DFT results

- Ti-substituted HfO2 (monoclinic, P21/c) with a Ti cation fraction of 6.25%, clamped to the polar phase's (001) plane at +1% biaxial strain, in its own lowest orientation, one quasi-random Hf30Ti2O64 cell: r2SCAN+rVV10 effective coordination number (ECN) of Ti 5.8, mean bond length around Ti 2.020 Å, effective coordination number (ECN) of Hf 6.8, mean bond length around Hf 2.132 Å, effective coordination number (ECN) of O 3.4, mean bond length around O 2.126 Å
- indium gallium zinc oxide (InGaZnO4) (P2/m), interstitial N, Ga and Zn ordered in rows, charge +1, spin 1, about Cs symmetry, nucleus: In with 6 O at 2.10 to 2.31 Å, 2.95 Å from the atom with the most spin: PBEsol on HSE06 geometries (remark: this charge is never the stable one) ¹¹⁵In nuclear quadrupole coupling constant 196 MHz, site spin magnetisation (Voronoi-cell integration) 0.010 electrons
- the gas-phase dissociative electron attachment e⁻ + n-C6H14 → CH3CH2CH2CH2CH2⁻ + CH3, parent molecule: hexane: CCSD(T)//ωB97X-D3(BJ) (remark: not checked against measurements) 0 K thermochemical threshold energy 3.76 eV
- the aqueous equilibrium [In(H2O)6]³⁺ + C3H3NS ⇌ [In(C3H3NS)(H2O)5]³⁺ + H2O, ligand, in any protonation state: thiazole: ωB97M-V/SMD//B3LYP-D4 with 12 explicit outer waters plus a DLPNO-CCSD(T) correction found without them (remark: the same calculation in ωB97M-V/SMD missed its lab check; the method's mean absolute error on like measurements is 2.3 log units) decadic logarithm of the complexation constant at 25 °C 1.6
- a-HfO2 slab with 6.7 surface OH per nm², reaction [C4H9O3P]H* + Ru(EtCp)2 → [C4H9O3P]Ru(EtCp)* + EtCpH (Ru(EtCp)2 = bis(ethylcyclopentadienyl)ruthenium) at a full inhibitor layer of butylphosphonic acid (bound by BuPO3H2 + OH* → PC4H10O3* + H2O; 3.3 per nm²), less one molecule per cell,, 1.19 nm² cell, gas at 10 Pa: transition-state theory on optB88-vdW//r2SCAN+rVV10 (remark: not checked against measurements; from a constrained structure, not a true saddle; one patch of a glass that a learned potential made; with estimated vibrations) common logarithm of the net per-site reaction rate in s⁻¹ at 150 °C, competition from other reactions ignored -21.4, common logarithm of the net per-site reaction rate in s⁻¹ at 250 °C, competition from other reactions ignored -15.0, common logarithm of the net per-site reaction rate in s⁻¹ at 350 °C, competition from other reactions ignored -12.3
- reaction Ti(CH3)Cl3* + Al* → Ti(CH3)Cl2* + AlCl* on Al-terminated γ-TiAl(110): r2SCAN+rVV10//rev-vdW-DF2 (remark: the same calculation in rev-vdW-DF2 missed its lab check; the slab's lower magnetic state isn't used) ETS − EIS, with the reactants adsorbed separately as the initial state 0.25 eV
- tetragonal perovskite barium titanium oxide, Ta substituting for Ba: HSE06 (remark: the perfect host is probably unstable at 0 K; this charge state isn't settled) nearest-neighbor Ta-O distance (charge state +3) 1.89 Å, displacement of Ta from the lattice site in charge state +3 0.98 Å, nearest-neighbor Ta-O distance (charge state +2) 1.91 Å, displacement of Ta from the lattice site in charge state +2 0.99 Å
- 4H-carborundum, interstitial N, net spin 0 μB at charge +1 and 1 μB at charge 0: r²SCAN (remark: such energies were too low in their lab check) vertical luminescence energy for conduction-band electron capture, initial defect charge +1 1.60 eV, E_opt (vertical), electron photoionization to the conduction band from charge 0 2.42 eV, vertical emission energy for radiative hole capture at charge state 0 0.19 eV, vertical photoionization energy for hole emission from charge state +1 1.01 eV
- zirconium monosilicide (ZrSi) (Cmcm), Zr_Si–V_Si defect complex: RPBE + transition-state theory with r2SCAN vibrations (remark: the same calculation in r2SCAN missed its lab check on diffusion in compounds) log₁₀ of the defect's own diffusivity parallel to a (cm²/s, not multiplied by defect concentration) at 300 °C -32.9
- Ge-Si bond-breaking step in wet etching of SiGe (modeled by the Ge(GeH3)(SiH3)(OH)-SiH3 cluster) by liquid water, 3 further explicit waters, in pure water, direct path with no adduct: PBE0-D3(BJ)/SMD//B3LYP-D4 (remark: this method missed its lab check; the change with temperature is unreliable; ωB97M-V's barriers for Ge and SiGe are far above those from measured etch rates) log₁₀(k_TST/s⁻¹) per bond (pure H₂O, 80 °C) -12.4, log₁₀(k_TST/s⁻¹) per bond (pure H₂O, 160 °C) -9.2
- thermal-mode ALD of Al3Sc, step 1 ScI3, step 2 AlI3, step 3 H2, on the Al3Sc(111) growth surface with both Al and Sc in the terminating layer, doses: 10 Pa for 2 s then 100 Pa for 10 s then 100 Pa for 10 s, with 5 s purges: a mean-field microkinetic model on r2SCAN+rVV10//rev-vdW-DF2 (worse than guessing on published processes) (remark: this model missed its lab check; no growth of Al3Sc, with solid ScI3 favoured; that may be false, as this functional puts deposition too far uphill) net Al loading per cycle at T = 100 °C 0.00 atoms/nm², net Sc loading per cycle at T = 100 °C 0.00 atoms/nm², net Al loading per cycle at T = 200 °C 0.00 atoms/nm², net Sc loading per cycle at T = 200 °C 0.00 atoms/nm²
- interstitial H in a stack of monoclinic HfO2(010) between W(110) electrodes with 5.6 more O per nm², 10.4 Å from the electrode's outer plane at interface 1, in the monoclinic HfO2, 9.4×10¹³ per cm²: r²SCAN (remark: one site in one model; only one void was searched; not checked against measurements) E^f at EF of the metal electrode, vs. H2 molecules 1.43 eV